{"formula": "CrPSe4", "sg": "C2/m", "xc": "r²SCAN+rVV10", "net spin moment [μB/atom]": 0.00}
{"formula": "GdBiTe3", "sg": "R3m", "xc": "HSE06+D3", "remark": "the magnetic order is undecided", "net spin moment [μB/atom]": 0.00}
{"formula": "Zr3InN", "sg": "Cmcm", "xc": "DFT (r2SCAN)", "ω_p,min over all directions [eV]": 1.93, "intraband plasma frequency maximised over crystal directions [eV]": 5.02, "ħω_p,a [eV]": 5.02, "plasma frequency along the b axis [eV]": 1.93, "intraband plasma frequency for c-axis polarisation [eV]": 2.97, "√⟨v_F²⟩ [10⁵ m/s]": 4.34}
{"formula": "MgZn2O3", "sg": "Cmc21", "case": "(100) surface", "xc": "DFT (r2SCAN)", "surface energy γ [J m-2]": 1.19}
{"formula": "SrAgSn3", "sg": "I4mm", "case": "(112) surface", "xc": "the study of adsorption in HSE06+D4 (starting from r²SCAN+rVV10's structures)", "HSE06-D4 adsorption energy of HCOO [eV]": -1.98}
{"formula": "PtCuIn4", "sg": "P4/mmm", "xc": "DFT (r2SCAN)", "cell volume per atom [Å³/atom]": 21.4}
{"formula": "Ca8CrGe7O24", "sg": "P-1", "xc": "r²SCANh", "remark": "the magnetic order is undecided", "maximum magnetic moment on an individual atom [μB]": 1.68, "magnetization [T]": 0.06, "lowest energy among non-FM spin configurations, referenced to FM [meV per magnetic atom]": 0.0}
{"formula": "Hf(CN2)2", "sg": "Pbcn", "xc": "DFT (r2SCAN)", "r2SCAN-calculated ε_inf": 4.09}
{"formula": "sulvanite-type copper vanadium selenide", "case": "point defect Ni_{Cu}", "xc": "r²SCAN, against HSE06's band edges", "deepest defect transition level, from the nearer of the VBM and CBM [eV]": 0.72, "energy of the defect's acceptor level (E_VBM = 0) [eV]": 1.01, "classical barrier for nonradiative carrier capture [eV]": 3.34, "photon energy at the acceptor emission maximum [eV]": 0.94}
{"formula": "Ce2MgNi2", "sg": "P4/mbm", "xc": "DFT (r2SCAN)", "calculated density [g/cm^3]": 6.88, "energy relative to competing phases [meV per atom]": 64, "cohesive energy (E_coh) [eV/atom]": 4.04, "D(E_F) [per eV per atom]": 1.28}
{"formula": "V4AlGeC2", "sg": "P-6m2", "xc": "DFT (PBEsol)", "bulk modulus K [GPa]": 194}
{"formula": "Mo3Si4(110) surface", "sg": "I4/mmm", "xc": "DFT (r2SCAN)", "work function [eV]": 4.33}